Calculated properties

BaSrCuO₂Se [I4/mmm], biaxial ε_∥ = +1.5%, (001) plane / HSE06 hybrid DFT / calculated energy band gap: 0.00 eV
NbAlN₂ [P3m1] / DFT (PBEsol) / V/N: 11.9 Å³ per atom
ZrReS₄ [Cm] / HSE06+D3(BJ) / calculated energy band gap: 0.00 eV
InGa₂TeSe₂ [P3m1], biaxial ε_∥ = +3.6%, (0001) plane / r2SCAN+D3(BJ) / lowest optical-branch frequency at the BZ center (negative for an imaginary mode): 16.11 cm⁻¹
Nb4Co [I4/m] / HSE06 hybrid DFT / C33: 310.9 GPa / C44: 30.08 GPa / ν (Hill average): 0.379 / aggregate compressional wave velocity V_P: 5.470 km s⁻¹ / polycrystalline shear wave velocity: 2.412 km s⁻¹ / Θ_D (elastic): 319.5 K
ordered Si₀.₅Ge₀.₁₂₅Sn₀.₃₇₅ [P2], [001] axis strained uniaxially by +2.4% / AM05 / N(E) within ~0.2 eV of E_F: 0.041 states/eV per atom / energy difference ΔE with respect to the unstrained lattice: 3.479 meV per atom / σ (uniaxial, tension positive): 1.860 GPa
NiAs-type SnCu [P63/mmc] / HISS / calculated energy band gap: 0.00 eV
TaZrMoP3 [R3] / HSE06 hybrid DFT / calculated energy band gap: 0.00 eV
ordered Si₀.₇₅Ge₀.₂₅S₂ [I4̄2m] / MACE-MPA-0+D3(BJ) (machine-learned potential) / bulk elastic modulus: 27 GPa
LuScCCl2 [P2/m] / r2SCAN+D3(BJ) / V/N: 19.0 Å³ per atom
YCu₄Ag [F4̄3m], using the YPd₄Ag cell parameters / PET-OMat-S (machine-learned potential) / lowest optical-branch frequency at the BZ center (negative for an imaginary mode): 64.62 cm⁻¹
Sr₂Ag₂AsPO₈ [Amm2] / r2SCAN0+SOC / V/N: 14.5 Å³ per atom
AcGaF₆ [R3̄m], P = 12 GPa / HSE06+BSE / electron–hole binding energy of the lowest direct excitonic state: 1.208 eV / 589 nm refractive index with excitonic contributions included: 1.652
As₃PS₆ [P2₁] / r2SCAN+D3(BJ) (remark: doubtful) / hole effective mass m_h* harmonically averaged over directions: 1.153 m_0
KBiS2 [R3m], at 3 GPa / r2SCAN meta-GGA / lowest optical-branch frequency at the BZ center (negative for an imaginary mode): 73.04 cm⁻¹ / mean high-frequency relative permittivity: 6.974 / mean long-wavelength refractive index: 2.641 / double refraction (n_e − n_o): -0.710
TiNiCuAl [F-43m], at 12 GPa / SCAN / V/N: 12.0 Å³ per atom